{"compound": "methylated amorphous SiO2 (a model of SiOCH), with 2.8 Si-CH3 and 1.4 OH per nm²", "system": "FC6H4NH2 adsorbed, 1.45 nm² cell", "method": "transition-state theory on r2SCAN+rVV10", "remark": "not checked against measurements; one patch of a glass that a learned potential made; the slab may have a lower form", "Arrhenius activation energy E_a,des for desorption of the intact molecule, T = 250 °C [eV]": 0.83, "log10 A (s⁻¹), molecular desorption, 250 °C": 17.8, "log10 k_des (k_des in s⁻¹) for desorption of the intact molecule at 150 °C": 7.9, "log10 k_des (k_des in s⁻¹) for desorption of the intact molecule at 250 °C": 9.8, "log10 k_des (k_des in s⁻¹) for desorption of the intact molecule at 350 °C": 11.0, "log10 k_des (k_des in s⁻¹) for desorption of the intact molecule at 450 °C": 11.9}
{"compound": "clean W(110)", "system": "tricarbonyl(trimethylenemethane)ruthenium adsorbed on a full inhibitor layer of (dimethylamino)trimethylsilane (bound by SiMe3(NMe2) → SiC5H14N* + ½ H2; 2.0 per nm²), less one molecule per cell,, cell footprint 1.48 nm²", "method": "transition-state theory on optB88-vdW//r2SCAN+rVV10", "remark": "not checked against measurements; with estimated vibrations", "Arrhenius activation energy E_a,des for desorption of the intact molecule, T = 250 °C [eV]": 4.82, "log10 k_des (k_des in s⁻¹) for desorption of the intact molecule at 150 °C": -37.1, "log10 k_des (k_des in s⁻¹) for desorption of the intact molecule at 250 °C": -26.1, "log10 k_des (k_des in s⁻¹) for desorption of the intact molecule at 350 °C": -18.7}
{"compound": "bare Ru(0001)", "system": "isopropoxodimethylaluminium adsorbed on a full inhibitor layer of acetylacetone (enol) (bound by Hacac → C5H7O2* + ½ H2; 2.5 per nm²), 1.57 nm² cell", "method": "transition-state theory on r2SCAN+rVV10", "remark": "not checked against measurements; with estimated vibrations", "Arrhenius activation energy E_a,des for desorption of the intact molecule, T = 250 °C [eV]": 1.55, "log10 A (s⁻¹), molecular desorption, 250 °C": 19.6, "log10 k_des (k_des in s⁻¹) for desorption of the intact molecule at 150 °C": 1.1, "log10 k_des (k_des in s⁻¹) for desorption of the intact molecule at 250 °C": 4.7, "log10 k_des (k_des in s⁻¹) for desorption of the intact molecule at 350 °C": 7.0}
{"compound": "bare Mo(110)", "system": "MoO2Cl2 adsorbed on a full inhibitor layer of methanethiol (bound by MeSH → CH3S* + ½ H2; 7.8 per nm²), less one molecule per cell,, 1.54 nm² cell", "method": "transition-state theory on rev-vdW-DF2//r2SCAN+rVV10", "remark": "not checked against measurements; the inhibitors move aside, over an unknown barrier; with estimated vibrations", "Arrhenius activation energy E_a,des for desorption of the intact molecule, T = 400 °C [eV]": 2.02, "log10 k_des (k_des in s⁻¹) for desorption of the intact molecule at 250 °C": -1.3, "log10 k_des (k_des in s⁻¹) for desorption of the intact molecule at 400 °C": 3.1, "log10 k_des (k_des in s⁻¹) for desorption of the intact molecule at 550 °C": 5.8}
{"compound": "bare Cu(111)", "system": "HfCl4 adsorbed on a full inhibitor layer of methanesulfonic acid (bound by MeSO3H → CH3SO3* + ½ H2; 5.4 per nm²), less one molecule per cell,, 1.48 nm² cell", "method": "transition-state theory on rev-vdW-DF2//r2SCAN+rVV10", "remark": "not checked against measurements; the inhibitors move aside, over an unknown barrier; the reference layer relaxed to a lower form; with estimated vibrations", "Arrhenius activation energy E_a,des for desorption of the intact molecule, T = 250 °C [eV]": 1.79, "log10 k_des (k_des in s⁻¹) for desorption of the intact molecule at 150 °C": -4.5, "log10 k_des (k_des in s⁻¹) for desorption of the intact molecule at 250 °C": -0.4, "log10 k_des (k_des in s⁻¹) for desorption of the intact molecule at 350 °C": 2.4}
{"compound": "β-Si3N4(0001) surface terminated with 6.0 Si-H and 6.0 NH groups per nm²", "system": "RuO4 adsorbed, cell footprint 1.50 nm²", "method": "transition-state theory on HSE06-D3(BJ)//r2SCAN+rVV10", "remark": "not checked against measurements; an electron probably moves on adsorption", "Arrhenius activation energy E_a,des for desorption of the intact molecule, T = 250 °C [eV]": 0.42, "log10 k_des (k_des in s⁻¹) for desorption of the intact molecule at 150 °C": 10.0, "log10 k_des (k_des in s⁻¹) for desorption of the intact molecule at 250 °C": 11.0, "log10 k_des (k_des in s⁻¹) for desorption of the intact molecule at 350 °C": 11.7, "log10 k_des (k_des in s⁻¹) for desorption of the intact molecule at 450 °C": 12.1}
{"compound": "amorphous Al2O3 surface bearing 7.2 OH groups per nm²", "system": "tricarbonyl(cycloheptatriene)molybdenum adsorbed on a full inhibitor layer of acetic acid (bound by AcOH + OH* → C2H3O2* + H2O; 5.4 per nm²), less one molecule per cell,, cell footprint 1.11 nm²", "method": "transition-state theory on HSE06-D3(BJ)//r2SCAN+rVV10", "remark": "not checked against measurements; one patch of a glass that a learned potential made; the reference layer relaxed to a lower form; the slab has a lower form; with estimated vibrations", "Arrhenius activation energy E_a,des for desorption of the intact molecule, T = 250 °C [eV]": 0.80, "log10 k_des (k_des in s⁻¹) for desorption of the intact molecule at 150 °C": 8.4, "log10 k_des (k_des in s⁻¹) for desorption of the intact molecule at 250 °C": 10.2, "log10 k_des (k_des in s⁻¹) for desorption of the intact molecule at 350 °C": 11.4}
{"compound": "amorphous HfO2 surface bearing 6.7 OH groups per nm²", "system": "trichloro(cyclopentadienyl)hafnium adsorbed, cell footprint 1.19 nm²", "method": "transition-state theory on optB88-vdW//r2SCAN+rVV10", "remark": "not checked against measurements; one patch of a glass that a learned potential made", "Arrhenius activation energy E_a,des for desorption of the intact molecule, T = 250 °C [eV]": 2.07, "log10 k_des (k_des in s⁻¹) for desorption of the intact molecule at 150 °C": -5.5, "log10 k_des (k_des in s⁻¹) for desorption of the intact molecule at 250 °C": -0.7, "log10 k_des (k_des in s⁻¹) for desorption of the intact molecule at 350 °C": 2.4, "log10 k_des (k_des in s⁻¹) for desorption of the intact molecule at 450 °C": 4.7}